{"compound": "MoC", "space_group": "P6̄m2, no. 187", "system": "tantalum diffusion via vacancies, on the Mo sublattice, in a pair with one Mo vacancy", "method": "optB86b-vdW on r2SCAN geometries", "remark": "not checked against measurements", "impurity–vacancy binding energy (positive if attractive) [eV]": 0.21}
{"compound": "wurtzite AlN", "space_group": "P63mc", "system": "Si on Al's site next to Y on Al's site, charge 0, spin 1/2, about C1 symmetry, nucleus: N with 1 Si at 1.82 Å and 3 Al at 1.90 to 1.93 Å, 1.82 Å from the atom with the most spin", "method": "PBEsol on HSE06 geometries", "¹⁴N Fermi contact hyperfine constant [MHz]": 37.5, "¹⁴N anisotropic hyperfine constant b (A∥ = a + 2b) [MHz]": 1.35, "¹⁴N nuclear quadrupole coupling constant [MHz]": 1.02, "net unpaired spin inside the atomic Voronoi polyhedron [electrons]": 0.056}
{"compound": "amorphous oxide with a metal composition of In:Ga:Zn = 2:3:1", "system": "In atom (neighbours O at 2.08, 2.10, 2.10, 2.20, 2.25 and 2.26 Å; nearest metal Ga at 2.99 Å; 6.74 Å from the defect) at an O vacancy holding one H (charge 0; as H on metal; the missing O was bonded to 1 In, 2 Ga and 1 Zn; nearest metals Ga at 1.8 Å, Ga at 2.2 Å, In at 2.4 Å, Zn at 2.9 Å and Ga at 3.6 Å)", "method": "HSE06 on r2SCAN geometries", "remark": "a learned potential made the glass; it may ionize in a larger cell; this form is never the stable one in HSE06", "spin-up minus spin-down s-electron count in the atomic PAW sphere [electrons]": 0.006, "on-site p spin magnetisation within the PAW radius [electrons]": 0.002, "on-site d spin population (PAW sphere) [electrons]": 0.001}
{"compound": "amorphous oxide of In and Zn in the atomic ratio 1:1", "system": "O atom (bonded to 2 In and 2 Zn; 3.72 Å from the defect) at an O vacancy with one H 4.1 Å away (charge -1; as H on metal; the missing O was bonded to 2 In and 2 Zn; the metals nearest to the vacant site are Zn at 1.6 Å, In at 1.8 Å, In at 2.5 Å, In at 3.1 Å and Zn at 3.3 Å)", "method": "DFT-r2SCAN", "remark": "such values missed their lab check; a learned potential made the glass; metals trap two of the electrons, and in HSE06 such forms are almost never as stable as charge +1", "C_Q(¹⁷O) [MHz]": 2.86, "electric field gradient asymmetry parameter": 0.20}
{"compound": "amorphous In-Zn oxide (In:Zn = 1:5)", "system": "Zn atom (bonded to 4 O at 1.93 to 2.05 Å), defect-free, quenched sample 5", "method": "r2SCAN with semicore states", "remark": "such values missed their lab check; a learned potential made the glass", "zinc-67 quadrupolar coupling C_Q [MHz]": 14.3}
{"compound": "non-polar orthorhombic (Pbcn) HfO2 with Al on 9.38% of the cation sites and P on 9.38% of the cation sites", "system": "stress-free, one quasi-random Hf26Al3P3O64 cell", "method": "r2SCAN+rVV10", "Bader charge of Al (average) [e]": 2.60, "Bader charge of Hf (average) [e]": 2.73, "Bader charge of P (average) [e]": 3.75, "Bader charge of O (average) [e]": -1.41}
{"compound": "low quartz (SiO₂)", "system": "nearest-neighbor Hf_Si–S_O pair, charge -1, spin 1/2, about C1 symmetry, nucleus: O with 2 Si at 1.59 to 1.64 Å, 3.82 Å from the atom with the most spin", "method": "PBEsol on HSE06 geometries", "remark": "this charge is never the stable one", "isotropic part of the ¹⁷O hyperfine tensor [MHz]": -22.0, "electron–nuclear dipolar coupling constant T for ¹⁷O (A∥ = A_iso + 2T) [MHz]": -4.09, "¹⁷O CQ [MHz]": -4.76, "net unpaired spin inside the atomic Voronoi polyhedron [electrons]": 0.038}
{"compound": "wurtzite ZnO", "space_group": "P63mc", "system": "Al on Zn's site next to Cu on Zn's site, charge 0, C1 symmetry, local vibrational mode: the 3rd highest of 7", "method": "HSE06 at r2SCAN's lattice", "remark": "its lab check passed, but had no case like this; the structure may be metastable in r2SCAN", "harmonic vibrational wavenumber [1/cm]": 677}
{"compound": "solid Bi(C15H39N4Si3) (C15H39N4Si3 has SMILES C[Si](C)(C)[N-]CCN(CC[N-][Si](C)(C)C)CC[N-][Si](C)(C)C)", "system": "molecular crystal, space group R3̄, Z = 2 in the primitive cell", "method": "rev-vdW-DF2", "remark": "this method missed its lab check on differences between like compounds", "vibrational zero-point energy of the vapour relative to the solid [kJ/mol]": -3.8}
{"compound": "reaction of HCl with Cd(OH)(TeH)(H₂O)₂ in water to give CdCl(OH)(H₂O)₂ and TeH₂", "system": "1 molar in pure water, molecules treated as undissociated, explicit solvent omitted", "method": "ωB97M-V/C-PCM//B3LYP-D4", "remark": "checked against only a few measurements", "change in Gibbs energy on reaction at 25 °C [kJ/mol]": -9.5}
{"compound": "TiO₂ in the α-PbO₂ structure with 1 O replaced by S in a cell of 16 formula units", "system": "relaxed to zero stress", "method": "DFT (LDA)", "remark": "the same calculation in r2SCAN+rVV10 missed its lab check; the rutile cell can't hold a distortion that may lower it; these methods wrongly put other TiO2 phases below rutile; the α-PbO2-type cell's phonons weren't tested", "energy relative to rutile [meV per formula unit]": -18.6}
{"compound": "splitting of surface-bound Si₃H₈ into adsorbed SiH₃SiH₂SiH₂ and one hydrogen adatom on the silicon-terminated (112) face of tetragonal WSi₂ precovered with 12.9 oxygen atoms per square nanometer", "system": "slab cell with a surface area of 1.24 nm²", "method": "harmonic transition-state theory on RPBE//rev-vdW-DF2", "remark": "the surface itself rearranges; may include a further rebuilding of the surface", "log10 of the site-normalized backward rate constant in s⁻¹ at unit coverages, 300 °C": 1.1, "common logarithm of the reaction probability per surface collision from the gas phase at 300 °C, layer blocking not included": -20.6}
{"compound": "SiH(CH₃)₃* → SiH(CH₃)₂* + CH₃* on Ru(0001) precovered with 9.8 O atoms/nm²", "system": "slab cell with a surface area of 1.02 nm²", "method": "r2SCAN+rVV10//rev-vdW-DF2", "remark": "the same calculation in rev-vdW-DF2 missed its lab check on clean surfaces' barriers; the barrier may be too high, as the path starts above the reactants' lowest state; the layer rearranges into a higher form than its reference, and a lower one may exist; DFT didn't follow the whole path", "transition-state energy relative to the adsorbed reactant [eV]": 1.39}
{"compound": "NH2 adsorbed on fluorinated bixbyite In2O3(111), with 10.1 F per nm²", "system": "coverage 0.56 per nm², intact", "method": "r2SCAN+rVV10", "remark": "a self-trapped state could be lower; the gap nearly closes, so it's sensitive to the cell and method; one of several forms of this termination; a bond of the surface opens", "closest bonding distance of adsorbate N to surface In [Å]": 2.24, "closest bonding distance of adsorbate N to surface O [Å]": 1.45, "maximum change in N–H bond length upon adsorption [Å]": -0.006}
{"compound": "4H-SiC slab with a bare (112̄0) face", "system": "O atom (in C2H3O2; bonded to C, and to Si of the surface; one of 2 alike) of reacted acetic acid (split into C2H3O2 (on C and Si) and H (on C)), surface coverage 0.93 nm⁻²", "method": "r2SCAN ΔSCF on r2SCAN+rVV10 geometries", "remark": "other products may be lower", "O 1s core-level binding energy (CLBE, from the surface's pre-adsorption vacuum level, aligned to one measured peak) [eV]": 536.59}
{"compound": "near-interface oxygen vacancy in a-HfO₂/a-SiO₂, structural model 2", "system": "5.4 Å into the amorphous HfO2 from interface 1, total charge 0, reaction: among the atoms of the O vacancy + H2, a step that breaks Hf-H, Hf-H, Hf-H and Hf-O and forms Hf-H, Hf-H, Hf-O, Hf-H and Hf-O", "method": "DFT-HSE06", "remark": "one path at one site in one model; not checked against measurements", "initial-state energy relative to the isolated neutral site and gas-phase H₂ [eV]": -1.50, "final-state energy on the reaction path, measured from the unreacted neutral site and isolated H₂ [eV]": -1.48}
{"compound": "SiF(CH₃)₃* → SiF(CH₃)₂* + CH₃* on W(110)", "method": "rev-vdW-DF2", "remark": "not checked against measurements", "surface reaction energy ΔE, each adsorbate in its own cell [eV]": -1.08}
{"compound": "In-site Al with added F close to the a-HfO₂/a-In₂O₃ interface", "system": "in the amorphous In₂O₃, 3.0 Å away from interface 1", "method": "HISS", "remark": "one site in one model; a metastable level in HSE06; the glass itself may hold the carrier; involves a charge at which the stack's own anions bond to each other; the same calculation in HSE06 missed its lab check", "(+1/0) charge transition level above the VBM of amorphous In₂O₃ [eV]": 2.48}
{"compound": "Al at the coincidence boundary between Rh (111) and TiN (001)", "system": "1 solute per 1.00 nm², 16:11 surface unit cell match, twist angle 4.3°, TiN strain 2.4% and -0.8%", "method": "DFT-r2SCAN", "remark": "this method missed its lab check; an idealized interface, with no sites tried inside the TiN; the host has moments that may be an artifact", "free-surface minus interface segregation energy per solute atom (Rice-Wang, negative = embrittling), with the solute on the Rh fracture surface [eV]": -0.13, "work of separation with solute minus that without, per area (solute on the Rh side of the fracture) [J/m^2]": -0.02}
{"compound": "c-BN", "system": "nearest-neighbor C_N–Va_B pair, charge 0, spin 1, about C3v symmetry, nucleus: N with 3 B at 1.53 Å, with the most spin, mean of 3 alike", "method": "r2SCAN on HSE06 geometries", "¹⁴N nuclear quadrupole coupling constant [MHz]": 1.97, "net unpaired spin inside the atomic Voronoi polyhedron [electrons]": 0.541}
{"compound": "one Sc atom replacing one Si atom 1.9 Å under the Si-terminated (101̄2) face of TaSi₂", "method": "rev-vdW-DF2", "height of Sc relative to the top atomic plane of the clean surface [Å]": -1.94, "off-site relaxation distance of scandium [Å]": 0.11, "nearest Sc–Si separation [Å]": 2.68, "nearest Sc–Ta separation [Å]": 2.70, "Sc Bader charge [e]": 1.18, "largest atomic displacement in the host lattice [Å]": 0.24}
{"compound": "Cu monomer at an A step (square microfacet) on Os(0001)", "method": "transition-state theory on r2SCAN+rVV10", "remark": "this method missed its lab check on barriers; only a scale, as the barrier is under 3 kT", "rate constant k(400 °C) per path for terrace hops [s⁻¹]": 1.4e+11}
{"compound": "aniline adsorbed on bare anatase TiO2(001)", "system": "molecular adsorption, coverage 0.78 nm⁻²", "method": "ωB97M-V//r2SCAN+rVV10", "remark": "the real surface's reconstruction is left out; the surface is metastable, as it has a lower form; a bond of the surface opens", "adsorption energy (negative if bound) [eV]": -2.02}
{"compound": "transition state of the gas-phase oxidative addition Rh(C2H4)2(acac) + SiH2Cl2 → Rh(SiH2Cl)(C2H4)2(acac)Cl", "system": "singlet path; acac: acetylacetonate", "method": "ωB97X-D3(BJ)", "imaginary frequency ν‡ (absolute value) [1/cm]": 92, "net Hirshfeld charge on the first reactant moiety [e]": 0.23}
{"compound": "gas-phase oxidative addition Mo(CH2CHCH2)Cp(CO) + HI → MoH(CH2CHCH2)CpI(CO)", "method": "ωB97X-D3(BJ)", "remark": "the path may end in a higher isomer of the product", "I–H distance in the product (broken bond) [Å]": 4.25}
{"compound": "SiH₄* → SiH₃* + H* step on IrSi(011) with Si termination, axes b < a < c, and 8.9 Cl per nm² preadsorbed", "system": "slab cell with a surface area of 1.57 nm²", "method": "RPBE//rev-vdW-DF2", "remark": "not checked against measurements", "surface reaction energy ΔE, each adsorbate in its own cell [eV]": -0.65}
{"compound": "clean β-Si₃N₄(0001) surface", "system": "N atom (bonded to 2 C and Sn; N-C 1.44 Å, N-Sn 2.04 Å) of intact adsorbed Sn(NMe2)4, surface coverage 0.67 nm⁻²", "method": "PBEsol ΔSCF on r2SCAN+rVV10 geometries", "remark": "its lab check passed, but had no case like this; the surface is metastable, as it has a lower form", "N 1s core-level binding energy (CLBE, from the surface's pre-adsorption vacuum level, aligned to one measured peak) [eV]": 404.15, "N 1s chemical shift referenced to the substrate's own N 1s line [eV]": 1.34}
{"compound": "one oxygen atom introduced into the amorphous Ru₅₀Zr₅₀ structure", "system": "single periodic cell, energetically preferred site, surrounded by Zr at 2.08, 2.08, 2.15, 2.40, 2.47 Å, static energies without ZPE", "method": "DFT-r2SCAN", "remark": "not checked against measurements; a learned potential made the glass", "dissolution energy per atom from gaseous triplet O₂ at the most stable site [eV]": -4.94}
{"compound": "ZnO (P63mc) with Ge on 2.08% of the Zn sites (8.8×10²⁰ cm⁻³)", "system": "periodic array of neutral dopants, at the undoped r2SCAN lattice, site symmetry 3m, no spin-orbit coupling", "method": "TASK on r2SCAN geometries", "remark": "not checked against measurements", "Fermi level position above the conduction band edge of the undoped host in the rigid-band approximation (RBA) at the same electron count [eV]": 1.400, "density of states at EF with the host bands unperturbed and EF shifted to give the same electron concentration [per eV per cm³]": 2.5e+21}
{"compound": "ferroelectric LiNbO₃", "space_group": "R3c, no. 161", "system": "Feᵢ center", "method": "DFT-HSE06", "remark": "a lower state may be missing; a less sure level; less sure for a partly filled d or f shell; a charge may not be stable; the host's gap is unsure; the guest may have taken a host atom's site; this method missed its lab check", "transition level (4+/5+) above Ev [eV]": 0.89, "transition level (4+/5+) below Ec [eV]": 4.24, "transition level (3+/4+) above Ev [eV]": 0.92, "transition level (3+/4+) below Ec [eV]": 4.21}
{"compound": "gaseous AlMeCl2", "system": "name: dichloro(methyl)aluminium", "method": "binary-encounter-Bethe (BEB) theory on G0W0 levels//ωB97X-D3(BJ)", "remark": "not checked against measurements", "electron-impact TICS at 100 eV [Å²]": 12.0, "electron-impact TICS at 200 eV [Å²]": 9.17, "electron-impact TICS at 500 eV [Å²]": 5.20, "electron-impact TICS at 1000 eV [Å²]": 3.11}
{"compound": "InN:Se (P63mc, [Se] = 2.0×10²¹ cm⁻³, 6.25% of N sites)", "system": "periodic neutral impurities, r2SCAN lattice of the undoped host, spin-orbit coupling neglected", "method": "TASK on r2SCAN geometries", "remark": "not checked against measurements", "electron–dopant scattering potential (rms matrix element × cell volume) for states 0.55 Å⁻¹ apart and 1.44 eV from the band edge [eV Å³]": 52}